Relaxed structures from a DFT study of these cases:
- an O vacancy with added H near the interface of amorphous SiO2 on monolayer MoS2
- an O vacancy near the interface of amorphous SiO2 on monolayer MoS2

They can include metastable forms and reference structures, such as a clean host or a free molecule. Learned potentials proposed many of the starting structures, and made any amorphous part.

A periodic cell (H9Mo16O85S32Si41, charge +1), relaxed in r2SCAN+rVV10:
183
Lattice="12.6898 0 0 0 10.9897 0 0 0 22.2049" pbc="T T T"
S 6.287 5.179 1.927
S 9.473 5.176 1.945
S 4.689 7.931 1.939
S 7.887 7.939 1.942
S 6.288 10.679 1.941
S 4.679 2.437 1.952
S 7.897 2.42 1.974
S 11.041 2.397 2.034
S 1.487 2.45 2.031
S 3.076 5.17 1.982
S 12.624 5.182 2.035
S 1.512 7.926 1.989
S 11.074 7.934 1.99
S 3.091 10.697 1.959
S 9.473 10.688 1.994
S 12.625 10.706 2.011
Mo 3.111 1.528 3.534
Mo 6.272 1.52 3.499
Mo 11.029 4.242 3.505
Mo 4.709 4.274 3.501
Mo 7.866 4.275 3.496
Mo 3.12 7.016 3.519
Mo 6.295 7.012 3.484
Mo 9.463 7.017 3.506
Mo 1.532 9.772 3.534
Mo 4.694 9.771 3.495
Mo 7.869 9.76 3.515
Mo 9.452 1.503 3.584
Mo 12.625 1.517 3.607
Mo 1.52 4.294 3.605
Mo 12.657 7.005 3.59
Mo 11.05 9.763 3.557
S 9.452 5.196 5.047
S 4.72 7.929 5.035
S 7.866 7.916 5.049
S 6.271 10.685 5.044
S 1.563 2.431 5.141
S 4.707 2.448 5.068
S 7.82 2.454 5.059
S 3.165 5.198 5.09
S 6.294 5.196 5.055
S 11.031 7.923 5.081
S 1.565 7.951 5.1
S 3.126 10.686 5.07
S 9.436 10.652 5.104
S 12.642 10.651 5.127
S 11.05 2.452 5.208
S 0.109 5.283 5.327
H 1.077 5.858 6.214
H 4.539 8.875 7.037
H 8.569 2.084 7.134
Si 10.737 2.553 7.506
O 10.954 4.138 7.618
O 4.552 9.638 7.633
H 12.317 6.86 7.746
O 9.851 8.926 7.656
O 7.287 9.531 7.75
O 9.277 1.959 7.788
H 10.437 8.158 7.775
O 11.443 6.732 8.131
Si 5.9 10.047 8.397
O 5.837 0.679 8.602
O 11.7 1.916 8.648
Si 8.584 9.069 8.621
Si 11.053 5.283 8.756
O 3.552 1.994 9.169
O 5.914 3.214 9.344
O 1.195 0.897 9.399
O 9.584 5.401 9.387
Si 5.154 1.817 9.485
O 6.892 5.586 9.517
O 8.354 7.72 9.486
O 8.771 10.258 9.701
Si 12.297 0.989 9.822
O 12.204 4.82 9.794
O 5.924 9.351 9.867
Si 2.213 1.989 10.018
O 4.277 5.159 9.996
Si 8.309 6.208 9.981
O 11.342 10.703 10.049
Si 5.787 4.611 10.159
O 1.86 6.015 10.271
O 1.624 3.418 10.395
O 3.926 7.687 10.451
Si 0.843 4.824 10.688
Si 9.841 10.852 10.71
Si 3.377 6.224 10.809
O 9.545 1.453 10.904
Si 4.786 8.947 10.909
O 3.738 10.197 10.985
O 5.109 1.461 11.083
O 12.57 1.491 11.406
O 8.376 6 11.593
O 2.529 1.33 11.678
Si 4.073 0.515 11.849
O 5.952 4.481 11.761
O 10.9 6.151 11.983
O 9.749 3.728 12.137
O 1.109 10.146 12.088
Si 9.037 2.284 12.205
O 7.429 2.461 12.201
O 9.719 10.137 12.169
Si 0.985 0.743 12.32
O 0.496 5.043 12.267
O 5.525 8.798 12.347
Si 9.579 5.319 12.427
O 3.427 6.042 12.426
O 0.243 7.701 12.522
Si 12.261 6.269 12.849
Si 6.427 3.496 12.935
Si 1.091 8.902 13.157
O 4.669 0.088 13.272
O 7.336 10.561 13.298
O 2.6 8.358 13.418
O 9.346 1.341 13.499
Si 5.86 9.933 13.472
Si 8.951 10.746 13.485
O 5.143 2.819 13.666
Si 3.14 6.859 13.797
O 0.881 1.082 13.869
O 9.44 5.473 14.013
O 7.219 4.258 14.127
O 11.875 6.246 14.423
O 0.445 9.54 14.502
O 1.974 6.141 14.679
O 4.493 6.955 14.689
O 9.484 10.045 14.813
O 5.739 9.282 14.921
O 3.243 3.977 15.036
Si 0.737 0.019 15.137
Si 10.401 6.143 15.116
Si 4.556 3.073 15.168
O 9.645 7.52 15.477
Si 7.217 4.006 15.739
Si 5.086 8.037 15.738
O 4.189 1.648 15.807
Si 2.2 4.961 15.78
O 2.162 10.967 15.867
O 12.271 0.531 16.09
O 7.981 2.608 16.073
O 5.642 3.838 16.103
Si 9.522 9.02 16.056
O 0.906 4.069 16.205
O 10.529 5.208 16.423
O 7.93 5.156 16.633
O 6.254 7.471 16.719
O 3.897 8.643 16.65
Si 3.08 0.969 16.758
O 10.883 9.214 16.894
O 8.163 9.257 16.931
O 9.988 1.252 17.064
O 2.807 5.59 17.146
Si 11.535 1.038 17.448
O 2.151 2.087 17.446
Si 8.735 2.184 17.46
Si 9.324 5.017 17.504
Si 0.951 3.177 17.589
O 3.85 0.082 17.848
Si 6.988 8.487 17.784
O 12.248 2.427 17.875
Si 4.12 9.487 18.03
O 9.31 3.541 18.154
H 7.206 0.726 18.273
Si 11.496 9.318 18.397
O 5.734 9.382 18.361
O 7.731 1.493 18.512
O 0.319 8.734 18.464
O 9.542 6.121 18.635
O 11.631 10.928 18.637
Si 2.421 5.399 18.734
O 1.351 4.167 18.797
O 7.756 7.884 19.061
O 3.017 8.943 19.07
O 1.713 6.701 19.33
O 10.419 8.551 19.337
H 4.323 4.399 19.398
Si 1.556 8.301 19.446
Si 9.254 7.432 19.546
O 3.752 5.141 19.607
O 1.095 8.778 20.912
O 9.278 7.119 21.121
H 8.648 6.505 21.503
H 1.52 8.45 21.71

A periodic cell (H9Mo16O85S32Si41, charge +1), relaxed in r2SCAN+rVV10:
183
Lattice="12.6898 0 0 0 10.9897 0 0 0 22.2049" pbc="T T T"
S 0.821 0.277 1.512
S 3.993 0.28 1.506
S 7.162 0.275 1.505
S 10.339 0.271 1.51
S 2.404 3.026 1.512
S 5.578 3.02 1.51
S 8.75 3.02 1.505
S 11.927 3.026 1.507
S 0.827 5.783 1.508
S 3.992 5.763 1.511
S 7.158 5.755 1.515
S 10.343 5.776 1.514
S 2.419 8.517 1.542
S 5.58 8.515 1.504
S 8.76 8.52 1.502
S 11.916 8.518 1.523
Mo 0.824 2.107 3.071
Mo 3.994 2.108 3.066
Mo 7.165 2.104 3.067
Mo 10.333 2.108 3.061
Mo 5.575 4.847 3.071
Mo 8.755 4.849 3.064
Mo 2.407 4.856 3.072
Mo 11.928 4.869 3.056
Mo 0.817 7.605 3.077
Mo 4.002 7.591 3.07
Mo 7.174 7.597 3.051
Mo 10.335 7.605 3.076
Mo 8.744 10.344 3.063
Mo 2.414 10.358 3.071
Mo 5.578 10.352 3.064
Mo 11.928 10.35 3.074
S 0.833 0.274 4.622
S 3.997 0.284 4.623
S 7.16 0.272 4.624
S 10.322 0.271 4.61
S 2.409 3.022 4.628
S 5.579 3.017 4.627
S 8.751 3.021 4.623
S 11.916 3.051 4.597
S 0.819 5.773 4.629
S 3.995 5.765 4.63
S 7.168 5.769 4.618
S 10.335 5.765 4.626
S 2.414 8.521 4.628
S 5.596 8.508 4.602
S 8.739 8.514 4.618
S 11.921 8.521 4.636
H 11.182 3.939 6.72
H 4.669 8.815 6.817
H 11.085 0.819 6.946
O 11.906 1.321 7.036
O 4.521 9.611 7.338
H 10.264 8.369 7.65
O 11.338 3.87 7.69
O 9.665 9.123 7.697
H 12.228 6.811 7.836
O 11.307 6.564 7.98
O 7.135 9.693 7.984
Si 12.191 2.39 8.193
Si 5.61 9.989 8.466
Si 8.398 8.965 8.695
O 5.333 0.553 8.825
Si 10.991 5.198 8.782
O 3.066 1.966 8.866
O 8.129 7.398 9.022
O 9.441 5.136 9.133
Si 1.541 2.166 9.317
O 5.425 3.091 9.389
O 6.728 5.238 9.429
Si 4.551 1.755 9.543
O 11.388 2.056 9.576
Si 8.128 5.964 9.729
O 0.895 0.723 9.812
O 5.45 9.088 9.799
O 12.069 4.812 9.88
O 8.669 9.684 10.115
Si 5.573 4.448 10.249
O 4.163 5.223 10.224
O 11.139 10.569 10.424
Si 12.09 0.873 10.485
O 1.397 3.256 10.531
O 1.669 5.861 10.472
O 3.484 7.668 10.769
Si 0.669 4.666 10.87
Si 4.457 8.9 11.046
Si 9.629 10.549 11.05
O 9.095 1.101 11.119
O 4.382 1.582 11.144
Si 3.15 6.143 11.069
O 3.486 10.178 11.22
O 8.244 5.939 11.337
O 5.893 4.275 11.833
O 12.376 1.329 12.009
O 10.655 5.816 12.005
Si 3.732 0.494 12.15
O 9.188 3.531 12.168
Si 8.604 2.025 12.365
O 6.982 2.052 12.393
O 0.249 4.845 12.426
Si 9.217 5.151 12.357
O 5.385 8.694 12.362
O 0.762 9.97 12.512
O 9.659 9.946 12.554
O 2.322 1.09 12.662
O 3.157 5.857 12.67
O 12.589 7.484 12.755
Si 0.815 0.563 12.899
Si 6.061 3.216 13.044
Si 11.936 6.024 12.977
O 4.729 0.025 13.338
Si 0.729 8.668 13.474
O 7.253 10.255 13.523
Si 5.729 9.749 13.555
O 9.059 1.219 13.711
O 4.654 2.711 13.68
O 2.254 8.137 13.698
Si 8.81 10.592 13.796
O 8.901 5.496 13.887
Si 2.797 6.643 14.049
O 6.877 3.828 14.312
O 0.416 0.773 14.435
O 11.404 5.95 14.501
O 1.59 5.933 14.895
O 4.148 6.724 14.944
O 0.073 9.169 14.882
O 5.493 9.018 14.962
Si 9.882 5.964 15.087
Si 4.05 2.771 15.196
O 2.8 3.762 15.185
O 9.318 9.989 15.183
O 9.259 7.383 15.536
Si 0.265 10.626 15.583
O 3.554 1.323 15.704
Si 6.756 3.595 15.918
Si 4.803 7.876 15.872
Si 1.791 4.73 15.979
O 5.18 3.351 16.21
O 9.898 4.915 16.311
Si 9.206 8.814 16.283
O 7.589 2.272 16.377
O 0.49 3.858 16.444
O 1.63 10.621 16.438
O 11.737 0.1 16.488
O 3.642 8.592 16.744
O 7.347 4.835 16.784
Si 2.668 0.764 16.939
O 5.921 7.32 16.92
O 7.831 9.072 17.123
O 10.495 8.818 17.237
O 2.442 5.338 17.337
Si 8.817 4.826 17.517
O 9.587 1.03 17.562
O 1.877 1.973 17.658
Si 11.141 0.74 17.84
Si 8.338 2.009 17.806
Si 0.592 2.962 17.824
O 3.639 0.012 17.985
Si 6.65 8.334 17.979
Si 3.834 9.399 18.141
O 11.959 2.105 18.166
O 8.92 3.437 18.335
O 9.124 6.064 18.48
O 5.42 9.253 18.556
H 6.744 0.704 18.73
O 12.65 8.424 18.686
Si 11.133 9 18.711
O 7.315 1.452 18.924
Si 2.091 5.161 18.93
O 0.946 3.994 19.021
O 11.232 10.604 19.014
O 2.693 8.836 19.136
O 7.39 7.744 19.288
H 3.926 4.017 19.506
O 1.53 6.525 19.551
Si 1.291 8.12 19.577
Si 8.868 7.152 19.652
O 10.096 8.221 19.699
O 3.42 4.787 19.773
O 0.892 8.659 21.045
O 8.825 6.495 21.123
H 8.035 6.009 21.377
H 1.593 8.71 21.705

A periodic cell (H9Mo16O85S32Si41, charge +1), relaxed in r2SCAN+rVV10:
183
Lattice="12.6898 0 0 0 10.9897 0 0 0 22.2049" pbc="T T T"
S 8.782 2.828 1.547
S 11.962 2.833 1.541
S 10.372 5.584 1.545
S 0.854 0.082 1.561
S 4.024 0.089 1.565
S 7.193 0.084 1.557
S 10.371 0.077 1.556
S 2.443 2.839 1.566
S 5.61 2.832 1.562
S 0.865 5.591 1.556
S 4.023 5.577 1.568
S 7.189 5.571 1.558
S 2.451 8.328 1.595
S 5.609 8.328 1.562
S 8.786 8.335 1.551
S 11.951 8.327 1.566
Mo 0.854 1.916 3.111
Mo 4.029 1.919 3.12
Mo 7.2 1.915 3.114
Mo 10.372 1.92 3.1
Mo 2.44 4.668 3.129
Mo 5.609 4.661 3.122
Mo 8.788 4.66 3.103
Mo 11.958 4.673 3.095
Mo 0.848 7.413 3.125
Mo 4.032 7.404 3.128
Mo 7.206 7.408 3.104
Mo 10.365 7.411 3.111
Mo 2.441 10.168 3.128
Mo 5.611 10.164 3.121
Mo 8.777 10.155 3.114
Mo 11.959 10.158 3.122
S 11.958 2.854 4.633
S 0.853 0.09 4.676
S 4.027 0.095 4.679
S 7.198 0.088 4.675
S 10.359 0.087 4.657
S 2.437 2.828 4.683
S 5.618 2.83 4.678
S 8.791 2.833 4.664
S 0.84 5.581 4.677
S 4.029 5.576 4.686
S 7.208 5.577 4.665
S 10.367 5.574 4.657
S 2.439 8.329 4.683
S 5.628 8.319 4.66
S 8.777 8.32 4.665
S 11.946 8.325 4.679
H 4.854 8.721 6.827
H 10.954 0.918 6.858
O 11.785 1.289 7.183
H 11.939 6.736 7.275
O 4.552 9.363 7.481
H 3.081 2.038 7.689
O 11.199 3.935 7.679
H 10.216 8.285 7.651
O 9.648 9.071 7.68
O 11.123 6.626 7.777
O 7.16 9.805 8
Si 11.933 2.568 8.139
Si 5.631 10.026 8.471
O 5.182 0.618 8.578
Si 10.93 5.248 8.627
O 3.011 2.132 8.658
Si 8.405 9.012 8.701
O 7.995 7.488 9.072
Si 1.329 2.386 9.197
O 9.407 5.26 9.158
O 5.451 3.085 9.397
O 6.689 5.281 9.428
Si 4.574 1.77 9.482
O 11.392 2.22 9.661
Si 8.09 6.034 9.74
O 0.932 0.92 9.818
O 12.062 5.131 9.776
O 5.56 9.447 9.97
O 8.739 9.745 10.099
Si 5.564 4.473 10.25
O 4.089 5.111 10.212
O 1.411 3.508 10.361
O 1.704 6.093 10.436
O 11.183 10.69 10.436
Si 12.109 1.012 10.497
O 3.806 7.621 10.621
Si 0.644 4.916 10.737
O 4.175 1.513 10.992
Si 3.206 6.198 11.018
Si 9.668 10.628 11.043
O 9.089 1.165 11.109
Si 4.538 8.945 11.103
O 3.395 10.073 11.337
O 8.168 6.002 11.355
O 5.89 4.309 11.826
O 12.402 1.456 12.023
O 10.6 5.876 11.989
Si 3.661 0.463 12.139
O 9.133 3.598 12.17
O 0.249 4.993 12.312
O 6.957 2.08 12.367
Si 8.587 2.082 12.354
Si 9.167 5.221 12.354
O 5.413 8.718 12.445
O 0.69 10.059 12.52
O 3.192 5.972 12.627
O 9.681 10.027 12.551
O 2.314 1.111 12.722
O 12.5 7.588 12.741
Si 0.779 0.64 12.931
Si 11.897 6.101 12.925
Si 6.067 3.256 13.042
O 4.787 0.121 13.249
Si 0.669 8.743 13.462
O 4.646 2.768 13.65
O 2.199 8.207 13.648
Si 5.744 9.832 13.587
O 7.277 10.297 13.574
O 9.048 1.29 13.706
Si 8.838 10.658 13.803
O 8.877 5.568 13.893
Si 2.787 6.732 14.007
O 6.893 3.853 14.304
O 0.367 0.845 14.462
O 11.405 5.972 14.463
O 1.598 5.985 14.845
O 4.132 6.847 14.909
O 0.049 9.23 14.891
O 5.415 9.183 15.015
O 2.781 3.799 15.146
Si 9.891 6.02 15.071
Si 4.045 2.828 15.168
O 9.371 10.062 15.185
O 9.309 7.455 15.528
Si 0.262 10.68 15.6
O 3.577 1.372 15.683
Si 6.752 3.652 15.914
Si 1.789 4.789 15.936
Si 4.772 7.972 15.878
O 5.167 3.43 16.178
O 9.9 4.975 16.3
Si 9.238 8.882 16.282
O 7.565 2.326 16.396
O 0.488 3.927 16.424
O 1.66 10.665 16.398
O 11.769 0.145 16.549
O 7.347 4.899 16.768
O 3.608 8.621 16.793
Si 2.681 0.817 16.913
O 5.921 7.404 16.886
O 7.844 9.136 17.096
O 2.459 5.4 17.283
O 10.503 8.889 17.266
O 9.6 1.117 17.548
Si 8.818 4.894 17.504
O 1.872 2.023 17.613
Si 8.34 2.076 17.814
Si 0.603 3.029 17.803
Si 11.144 0.818 17.869
O 3.645 0.077 17.972
Si 6.658 8.406 17.955
O 11.969 2.185 18.178
Si 3.833 9.467 18.163
O 8.912 3.511 18.332
O 9.127 6.135 18.464
O 5.429 9.324 18.543
O 12.654 8.541 18.739
Si 11.125 9.084 18.746
H 6.765 0.761 18.756
O 7.341 1.506 18.946
Si 2.119 5.239 18.879
O 0.989 4.059 18.992
O 11.195 10.691 19.055
O 2.699 8.939 19.186
O 7.392 7.811 19.265
H 3.966 4.12 19.472
O 1.542 6.603 19.483
Si 8.864 7.211 19.647
Si 1.302 8.192 19.601
O 3.457 4.896 19.72
O 10.089 8.284 19.72
O 8.811 6.537 21.11
O 0.92 8.651 21.1
H 8.042 6.01 21.346
H 1.623 8.631 21.761

A periodic cell (H9Mo16O85S32Si41, charge +1), relaxed in r2SCAN+rVV10:
183
Lattice="12.6898 0 0 0 10.9897 0 0 0 22.2049" pbc="T T T"
S 0.897 0.14 1.541
S 4.069 0.146 1.54
S 7.24 0.143 1.54
S 10.415 0.139 1.544
S 2.486 2.897 1.538
S 5.657 2.89 1.539
S 8.829 2.889 1.533
S 12.004 2.896 1.528
S 4.069 5.636 1.542
S 7.235 5.629 1.543
S 10.418 5.644 1.535
S 0.903 5.65 1.537
S 5.655 8.387 1.538
S 8.832 8.396 1.536
S 2.493 8.388 1.57
S 11.992 8.388 1.553
Mo 0.902 1.976 3.089
Mo 4.072 1.978 3.095
Mo 7.244 1.975 3.096
Mo 10.416 1.982 3.088
Mo 2.484 4.726 3.1
Mo 5.653 4.718 3.1
Mo 8.832 4.72 3.09
Mo 12.003 4.733 3.085
Mo 0.893 7.473 3.106
Mo 4.077 7.463 3.102
Mo 7.249 7.468 3.084
Mo 10.409 7.472 3.099
Mo 2.487 10.227 3.106
Mo 5.655 10.222 3.099
Mo 8.82 10.216 3.101
Mo 12.005 10.218 3.106
S 10.405 0.148 4.643
S 8.831 2.892 4.65
S 12.011 2.91 4.625
S 7.246 5.637 4.647
S 10.412 5.635 4.645
S 5.67 8.378 4.639
S 8.818 8.379 4.649
S 7.237 0.147 4.657
S 0.903 0.151 4.657
S 4.072 0.155 4.656
S 2.483 2.891 4.653
S 5.657 2.888 4.656
S 0.892 5.64 4.658
S 4.071 5.634 4.66
S 2.487 8.389 4.659
S 11.994 8.385 4.665
H 11.047 1.05 6.649
H 4.727 8.653 6.881
O 11.776 1.258 7.254
H 11.903 6.705 7.284
O 4.47 9.415 7.409
O 11.175 3.898 7.74
H 10.165 8.3 7.671
O 9.601 9.088 7.708
O 11.109 6.605 7.819
O 7.08 9.764 7.963
Si 12.056 2.587 8.086
Si 5.547 10.028 8.44
O 5.143 0.6 8.614
Si 10.898 5.235 8.666
Si 8.328 9.022 8.692
O 2.963 2.136 8.809
O 8 7.493 9.12
Si 1.431 2.334 9.242
O 9.369 5.23 9.181
O 5.409 3.084 9.348
Si 4.452 1.795 9.433
O 6.657 5.286 9.433
O 11.325 2.144 9.71
O 0.85 0.861 9.756
O 11.987 5.078 9.848
Si 8.052 6.026 9.76
H 10.363 2.189 9.921
O 5.493 9.322 9.893
O 8.63 9.832 10.069
Si 5.522 4.439 10.219
O 4.065 5.125 10.221
O 11.142 10.611 10.419
Si 12.134 0.866 10.54
O 1.26 3.407 10.457
O 1.651 6.003 10.48
O 3.665 7.626 10.684
Si 0.579 4.848 10.804
O 4.319 1.518 11.024
Si 3.156 6.162 11.05
Si 9.62 10.614 11.027
O 9.196 1.228 11.087
Si 4.486 8.929 11.075
O 3.401 10.109 11.303
O 8.138 5.981 11.377
O 5.864 4.268 11.8
O 12.39 1.362 12.043
O 10.57 5.943 12.027
Si 3.706 0.491 12.11
O 9.186 3.605 12.163
O 6.994 2.071 12.343
Si 8.613 2.101 12.365
O 0.181 4.958 12.377
Si 9.158 5.236 12.374
O 5.395 8.716 12.405
O 0.745 10.033 12.537
O 9.62 10.018 12.525
O 2.33 1.14 12.655
O 3.165 5.922 12.66
O 12.528 7.578 12.771
Si 0.837 0.615 12.946
Si 6.051 3.22 13.009
Si 11.875 6.115 12.969
O 4.745 0.085 13.287
Si 0.708 8.723 13.491
O 4.643 2.719 13.641
Si 5.719 9.804 13.57
O 7.244 10.311 13.557
O 9.062 1.273 13.693
O 2.23 8.182 13.688
Si 8.801 10.646 13.799
O 8.86 5.533 13.92
Si 2.795 6.695 14.04
O 6.879 3.817 14.276
O 0.452 0.833 14.478
O 11.378 5.999 14.502
O 1.595 5.973 14.884
O 4.142 6.799 14.94
O 0.071 9.228 14.905
O 5.45 9.117 14.992
O 2.789 3.788 15.138
Si 9.862 6.009 15.101
Si 4.034 2.791 15.156
O 9.342 10.036 15.168
O 9.252 7.436 15.545
Si 0.269 10.677 15.618
O 3.531 1.349 15.678
Si 6.747 3.614 15.888
Si 4.79 7.941 15.886
Si 1.798 4.76 15.954
O 5.168 3.374 16.164
O 9.886 4.96 16.324
Si 9.217 8.871 16.285
O 7.578 2.297 16.365
O 0.493 3.899 16.43
O 11.729 0.162 16.498
O 1.625 10.659 16.484
O 7.329 4.865 16.744
O 3.629 8.629 16.779
Si 2.671 0.814 16.943
O 5.93 7.39 16.914
O 7.841 9.143 17.118
O 10.508 8.874 17.235
O 2.474 5.348 17.308
Si 8.784 4.867 17.511
O 9.583 1.09 17.567
O 1.884 2.029 17.653
Si 8.316 2.046 17.804
Si 0.596 3.016 17.819
Si 11.135 0.8 17.854
O 3.662 0.078 17.979
Si 6.659 8.403 17.978
O 11.963 2.161 18.173
Si 3.839 9.464 18.159
O 8.874 3.482 18.335
O 9.078 6.109 18.473
O 5.43 9.321 18.556
H 6.719 0.729 18.714
O 12.66 8.502 18.705
Si 11.136 9.054 18.718
O 7.291 1.475 18.911
Si 2.113 5.208 18.903
O 0.954 4.055 19.007
O 11.218 10.66 19.023
O 2.698 8.931 19.167
O 7.394 7.818 19.291
O 1.562 6.59 19.486
H 3.903 4.03 19.556
Si 1.306 8.178 19.584
Si 8.861 7.197 19.653
O 10.099 8.256 19.689
O 3.431 4.84 19.762
O 8.833 6.537 21.12
O 0.909 8.653 21.073
H 8.059 6.032 21.389
H 1.605 8.652 21.743

A periodic cell (H9Mo16O85S32Si41, charge +3), relaxed in HSE06+D3(BJ):
183
Lattice="12.6898 0 0 0 10.9897 0 0 0 22.2049" pbc="T T T"
S 4.623 2.418 2.026
S 3.042 5.149 2.022
S 6.228 5.153 2.016
S 1.462 7.942 2.01
S 4.629 7.911 2
S 7.816 7.922 2.011
S 10.975 7.954 2.015
S 3.037 10.676 2.022
S 6.222 10.667 2.01
S 1.441 2.406 2.074
S 7.829 2.413 2.063
S 9.408 5.151 2.059
S 12.543 5.151 2.107
S 9.392 10.699 2.058
S 12.56 10.705 2.075
S 10.977 2.414 2.154
Mo 3.042 6.995 3.544
Mo 6.223 6.994 3.537
Mo 4.63 9.748 3.543
Mo 3.051 1.502 3.583
Mo 6.206 1.503 3.56
Mo 1.506 4.231 3.603
Mo 4.639 4.253 3.563
Mo 7.798 4.263 3.583
Mo 9.396 7.009 3.56
Mo 12.569 7.068 3.554
Mo 7.801 9.748 3.563
Mo 1.47 9.755 3.576
Mo 10.968 9.764 3.591
Mo 9.373 1.492 3.651
Mo 12.586 1.502 3.668
Mo 10.931 4.251 3.663
S 12.592 5.229 5.017
S 4.64 2.423 5.108
S 7.742 2.43 5.117
S 3.085 5.184 5.111
S 6.208 5.187 5.102
S 9.334 5.216 5.137
S 1.484 7.93 5.101
S 4.636 7.904 5.058
S 7.793 7.909 5.08
S 10.978 7.933 5.088
S 9.359 10.631 5.136
S 12.578 10.627 5.15
S 3.065 10.656 5.101
S 6.203 10.661 5.073
S 1.517 2.414 5.162
S 10.975 2.393 5.244
H 12.561 5.314 6.363
H 8.512 2.368 7.233
H 4.436 8.723 7.402
Si 10.735 2.652 7.59
O 11.104 4.209 7.588
O 9.831 8.869 7.585
O 4.592 9.655 7.561
O 7.312 9.552 7.721
O 9.248 2.162 7.823
H 10.463 8.162 7.766
O 11.671 6.716 8.091
Si 5.922 10.059 8.378
O 5.837 0.686 8.544
H 12.45 7.122 8.479
O 11.693 1.917 8.63
Si 8.592 9.055 8.598
Si 11.159 5.329 8.791
O 3.558 1.985 9.138
O 1.202 0.93 9.347
O 5.922 3.205 9.294
O 9.656 5.435 9.302
O 8.36 7.697 9.43
Si 5.158 1.815 9.454
O 6.975 5.521 9.462
O 8.832 10.232 9.662
Si 12.323 0.99 9.817
O 12.276 4.83 9.818
O 5.94 9.326 9.813
Si 8.358 6.191 9.943
Si 2.24 1.976 10.02
O 4.354 5.184 9.976
O 11.369 10.706 10.008
Si 5.846 4.592 10.137
O 1.926 5.997 10.255
O 1.667 3.407 10.403
O 3.962 7.691 10.419
Si 0.92 4.817 10.723
Si 9.872 10.839 10.698
Si 3.442 6.224 10.803
O 9.563 1.435 10.871
Si 4.825 8.943 10.894
O 5.127 1.453 11.039
O 3.783 10.191 10.959
O 12.611 1.479 11.383
O 8.452 5.992 11.539
O 2.557 1.301 11.647
O 6.03 4.46 11.726
Si 4.115 0.503 11.828
O 10.957 6.109 11.955
O 9.767 3.708 12.085
O 1.129 10.134 12.065
O 9.761 10.12 12.142
Si 9.061 2.265 12.184
O 7.457 2.429 12.192
Si 1.013 0.723 12.312
O 0.559 5.053 12.279
O 5.594 8.803 12.303
Si 9.628 5.294 12.401
O 3.481 6.046 12.409
O 0.251 7.704 12.502
Si 6.464 3.475 12.923
Si 12.296 6.266 12.85
Si 1.113 8.893 13.142
O 4.734 0.081 13.233
O 7.397 10.546 13.271
O 2.618 8.342 13.379
Si 5.923 9.927 13.442
O 9.402 1.325 13.462
Si 9.006 10.733 13.469
O 5.153 2.833 13.623
O 0.906 1.073 13.849
Si 3.169 6.856 13.784
O 9.477 5.451 13.976
O 7.258 4.216 14.118
O 11.893 6.242 14.408
O 0.483 9.539 14.482
O 1.999 6.14 14.652
O 4.519 6.964 14.664
O 9.545 10.043 14.792
O 5.792 9.267 14.877
O 3.276 4.001 15.012
Si 0.745 0.018 15.124
Si 4.57 3.075 15.13
Si 10.416 6.139 15.089
O 9.658 7.519 15.408
O 4.177 1.647 15.738
Si 7.239 3.974 15.732
Si 5.122 8.043 15.705
Si 2.219 4.963 15.758
O 2.147 0 15.885
O 12.249 0.515 16.043
Si 9.553 9.002 16.023
O 8.001 2.586 16.089
O 5.663 3.806 16.075
O 0.937 4.059 16.177
O 10.535 5.224 16.403
O 7.942 5.135 16.613
O 3.936 8.678 16.596
Si 3.097 0.994 16.735
O 6.272 7.478 16.7
O 8.193 9.246 16.884
O 10.899 9.152 16.891
O 10.009 1.247 17.092
O 2.805 5.606 17.124
Si 11.56 1.021 17.424
O 2.207 2.122 17.447
Si 8.763 2.187 17.476
Si 9.335 5.019 17.481
Si 0.979 3.182 17.567
Si 7.013 8.504 17.745
O 3.89 0.11 17.809
O 12.298 2.394 17.849
Si 4.159 9.517 17.97
O 9.343 3.553 18.144
H 7.188 0.794 18.295
O 5.765 9.407 18.317
Si 11.516 9.287 18.385
O 7.767 1.514 18.547
O 0.323 8.675 18.497
O 9.538 6.131 18.609
O 11.678 10.895 18.599
Si 2.434 5.4 18.708
O 1.341 4.191 18.771
O 7.773 7.918 19.035
O 3.05 8.971 19.007
H 4.412 4.478 19.18
O 1.765 6.704 19.349
Si 1.617 8.301 19.418
O 10.438 8.548 19.353
Si 9.259 7.441 19.513
O 3.775 5.088 19.552
O 1.307 8.78 20.94
O 9.226 7.086 21.092
H 8.582 6.425 21.346
H 1.917 9.428 21.288
